Calculated properties

formula	space group	system	functional	remark	result
AlZr3N	Cmcm	Hf atom occupying a Zr lattice site (14-fold site), doped with 5.56% hafnium	OFR2	-	density of states within about 0.4 eV of the Fermi level 0.587 states/eV per atom
ε-TiO	-	Pb atom occupying a Ti lattice site (3-fold site), 1/18 substitution	N12	-	density of states within about 0.4 eV of the Fermi level 0.255 states/eV per atom
Sn2GeSi9	P3m1	-	DFT-LDA	-	density of states within about 0.4 eV of the Fermi level 0.116 states/eV per atom
Au6CdMg9	P-6	dopants on nearby sites	r2SCAN meta-GGA	-	density of states within about 0.4 eV of the Fermi level 0.312 states/eV per atom; interaction energy of the pair (negative for attraction) 0.072 eV
Al2NbTi	I-4m2	Si atom occupying an Al lattice site (site 1 of 2), 1/18 substitution	DFT (PBEsol)	-	density of states within about 0.4 eV of the Fermi level 0.660 states/eV per atom
A15 InNb3	-	Mn atom occupying a Nb lattice site, 1/24 substitution	r2SCAN+rVV10	-	density of states within about 0.4 eV of the Fermi level 1.060 states/eV per atom; spin polarisation near the Fermi level -4.52 %; net spin moment of the cell 4.252 μB; largest spin moment on one atom 3.919 μB
Rh9MoTi2	P4/mmm	neutral Rh vacancy (site 3 of 4), simulation box of 48 atoms	BEEF-vdW	-	density of states within about 0.4 eV of the Fermi level 0.794 states/eV per atom
Pt4ThLaSi4	C2/m	Al atom occupying a Si lattice site (site 2 of 2), 1/12 substitution	DFT (PBEsol)	-	density of states within about 0.4 eV of the Fermi level 0.511 states/eV per atom
V3TiO8	P1	Al atom occupying a vanadium lattice site (site 1 of 3), 1/9 substitution	HSE06 hybrid DFT	doubtful: the cell isn't fully relaxed	density of states within about 0.4 eV of the Fermi level 0.000 states/eV per atom; net spin moment of the cell 7 μB; largest spin moment on one atom 0.837 μB
Nb5TiC6	C2/m	-	BEEF-vdW	-	density of states within about 0.4 eV of the Fermi level 0.348 states/eV per atom
CuCa4	P-42_1c	Zn atom occupying a Cu lattice site, doped with 25% zinc	HSE06 hybrid DFT	-	density of states within about 0.4 eV of the Fermi level 0.745 states/eV per atom
HfSeTe	C2/m	neutral Te vacancy, simulation box of 36 atoms	optB88-vdW	-	density of states within about 0.4 eV of the Fermi level 0.325 states/eV per atom
NiPt3RhW	Cmcm	-	DFT (PBEsol)	-	density of states within about 0.4 eV of the Fermi level 1.062 states/eV per atom; shear modulus (Hill average) 100.8 GPa; Young's modulus (Hill average) 270.8 GPa; Poisson's ratio (Hill average) 0.343; longitudinal speed of sound in a polycrystal 4.812 km/s; transverse speed of sound in a polycrystal 2.351 km/s
AlAg	C2/m	neutral Al vacancy (next to 4 Ag and 8 Al), simulation box of 24 atoms	DFT (PBEsol)	-	density of states within about 0.4 eV of the Fermi level 0.306 states/eV per atom
Si27PC4	P1	intermediate pair	HSE06 hybrid DFT	-	density of states within about 0.4 eV of the Fermi level 0.103 states/eV per atom
Al3Cu2	Fmmm	-	r2SCAN+rVV10	-	density of states within about 0.4 eV of the Fermi level 0.323 states/eV per atom
Fe2ThGe2	I4/mmm	-	AM05	-	density of states within about 0.4 eV of the Fermi level 0.801 states/eV per atom
PbGe3	P-4m2	-	DFT (PBEsol)	-	density of states within about 0.4 eV of the Fermi level 0.129 states/eV per atom
Bi8Rh3Y4	P-4m2	neutral antisite Rh on the Bi sublattice (site 3 of 4), simulation box of 30 atoms	MGGAC	-	density of states within about 0.4 eV of the Fermi level 0.690 states/eV per atom
Sc6YLa	P-6m2	neutral Sc vacancy (site 2 of 2), simulation box of 24 atoms	DFT (PBEsol)	-	density of states within about 0.4 eV of the Fermi level 1.654 states/eV per atom
Ni5Pd2PtGe8	Pm	Li atom occupying a Pd lattice site (next to 6 Ge, 2 Ni and 2 Pt), 1/4 substitution	HSE12s	-	density of states within about 0.4 eV of the Fermi level 0.241 states/eV per atom
Ir9Ti2Sc	P4/mmm	-	HSE06 hybrid DFT	-	density of states within about 0.4 eV of the Fermi level 0.657 states/eV per atom; shear modulus (Hill average) 185.5 GPa; Young's modulus (Hill average) 464.0 GPa; elastic constant C11 481.3 GPa; elastic constant C12 228.5 GPa; elastic constant C13 222.6 GPa
CuNb2C MAX phase	-	-	HSE06 hybrid DFT	-	density of states within about 0.4 eV of the Fermi level 0.509 states/eV per atom
LaIr2Al3	Cmcm	neutral Al interstitial, 24-atom cell	HSE06 hybrid DFT	-	density of states within about 0.4 eV of the Fermi level 0.334 states/eV per atom
ZnIr3	I4/mmm	-	DFT (PBEsol)	-	density of states within about 0.4 eV of the Fermi level 0.619 states/eV per atom
AlCu2Ti	Fm-3m	Ru atom occupying a Ti lattice site, 1/8 substitution	AM05	-	density of states within about 0.4 eV of the Fermi level 0.546 states/eV per atom
In2CaGe2	P-3m1	La atom occupying a Ca lattice site, 1/6 substitution	TM	-	density of states within about 0.4 eV of the Fermi level 0.218 states/eV per atom
GaCuTi4N2	P-6m2	Mn atom occupying a Cu lattice site, 1/4 substitution	optB86b-vdW	-	density of states within about 0.4 eV of the Fermi level 0.617 states/eV per atom; spin polarisation near the Fermi level -4.37 %; net spin moment of the cell 2.853 μB; largest spin moment on one atom 3.027 μB
AgPdBaSb2	P4/nmm	neutral antisite Sb on the Ag sublattice, simulation box of 30 atoms	HSE06 hybrid DFT	-	density of states within about 0.4 eV of the Fermi level 0.325 states/eV per atom
Ga6Y	P4/nbm	neutral Ga vacancy (3-fold site), simulation box of 28 atoms	r2SCAN+rVV10+SOC	-	density of states within about 0.4 eV of the Fermi level 0.258 states/eV per atom
Al6CuPt3	P3m1	neutral antisite Cu on the Al sublattice (site 5 of 6), simulation box of 40 atoms	DFT (PBEsol)	-	density of states within about 0.4 eV of the Fermi level 0.209 states/eV per atom
Cu4Pd8ScY3	Immm	-	BEEF-vdW	-	density of states within about 0.4 eV of the Fermi level 0.318 states/eV per atom